Simulation summary

formula	space group	case	method	remark	volume [Å³ per atom]
monoclinic Cd3S2Se	Cc, #9	-	r2SCAN	doubtful: two programs disagree under PBEsol	26.6
SrAsH	R3m	-	r2SCAN	-	22.4
MoN2	P-6m2	-	HSE06	-	9.3
monoclinic Ag4SiGeS2Te4	Cm, #8	(1,1) superlattice	r2SCAN	-	27.4
orthorhombic WVLa2N4	Pmma, #51	(2,2) superlattice	r2SCAN	-	14.0
tetragonal AuTiGeSi	P4/nmm, #129	-	revTPSS	-	15.8
MoW	P4/nmm	2 + 2 superlattice	r2SCAN	-	15.8
rhombohedral AlScCu2O4	R-3m, #166	(2,2) superlattice	PBEsol	-	11.3
zincblende CoN	-	-	rSCAN	-	9.4
orthorhombic Y3PSbAs	Pmmn, #59	(2,2) superlattice	LDA	-	24.0
Fe3Ni	C2/m	-	EAM (force field)	-	11.5
LaCoGe2Si	I4mm	-	PET-OMat-S (machine-learned potential)	-	18.3